We ran HSE on a substitutional tin atom (Sn_Ni) in γ-nickel (1 out of 27) (remark: doubtful: the cells may be in different spin or electronic states, so their differences needn't come from the stated change) and found that its substitution energy is -2.86 eV.
We ran GGA-PBEsol on a germanium-for-copper substitution (Ge_Cu) in delafossite ScCuO2 in R-3m (1 out of 7) and found that its substitution energy is 0.83 eV.
When Hf substituting for Y (14-fold site) in Y5Ir3 in P63/mcm (1 in 20) is calculated with GGA-PBEsol, the substitution energy is -0.07 eV.
We ran TM on a silver-for-copper substitution (Ag_Cu) in orthorhombic Cr1 Cu1 In1 S4 in Imma (1 out of 4) (remark: doubtful: it includes the strain energy of another functional's geometry) and found that its substitution energy is 0.49 eV.
We ran PET-OMAD-S (machine-learned potential) on a titanium-for-tantalum substitution (Ti_Ta) (site 1 of 2) in monoclinic As1 Nb1 P1 Ta1 in Pc (1 out of 8) and found that its substitution energy is -0.64 eV.
When Se substituting for P in Th3P4 in I-43d (1 in 16) is calculated with DFT-LDA, the substitution energy is -0.66 eV.
When a sulfur-for-oxygen substitution (S_O) (1-fold site) in trigonal Ba1 O8 Ti1 V2 in P-3m1 (1 out of 24) is calculated with GGA-PBEsol, the substitution energy is 2.17 eV.
When a silicon-for-tin substitution (Si_Sn) (site 2 of 2) in orthorhombic iron distannide in Fmmm (1 out of 24) is calculated with MACE-MPA-0 (machine-learned potential), the substitution energy is 0.27 eV.
We ran DFT-LDA on Bi substituting for Sn (next to 1 Ge and 3 Sn) in Sn5Ge4Si3 in Cm (1 in 15) (remark: doubtful: it includes the strain energy of another functional's geometry) and found that its substitution energy is 0.59 eV.
When an aluminum-for-indium substitution (Al_In) in InGaO3 II (1 out of 8) is calculated with HSE (remark: doubtful: it includes the strain energy of another functional's geometry), the substitution energy is -2.94 eV.
We ran PET-MAD-S 1.6 (machine-learned potential) on an aluminum-for-silicon substitution (Al_Si) in orthorhombic As2 K2 Si1 in Ibam (1 out of 10) and found that its substitution energy is -0.57 eV.
We ran HSE06+D3(BJ) on Si substituting for In (site 1 of 4) in In4Te2SeS in R3m (1 in 16) (remark: doubtful: it includes the strain energy of another functional's geometry) and found that its substitution energy is 1.85 eV.
When a tantalum-for-nickel substitution (Ta_Ni) (14-fold site) in rhombohedral Ni4 Ti3 in R-3 (1 out of 16) is calculated with AM05 (remark: doubtful: it includes the strain energy of another functional's geometry), the substitution energy is 1.25 eV.
We ran optB88-vdW on Hg substituting for Cu (site 1 of 2) in Cu3AsS4 in Pmn21 (1 in 12) (remark: doubtful: it includes the strain energy of another functional's geometry) and found that its substitution energy is 0.32 eV.
We ran DFT-LDA on I substituting for Te (site 5 of 5) in Bi2Sb2STe5 in Cm (1 in 15) (remark: doubtful: it includes the strain energy of another functional's geometry) and found that its substitution energy is -0.48 eV.
We ran GGA-PBEsol on a boron-for-oxygen substitution (B_O) (next to 1 Mg and 3 Nb) in trigonal Mg3 Nb6 O11 in P-3m1 (1 out of 22) and found that its substitution energy is 6.77 eV.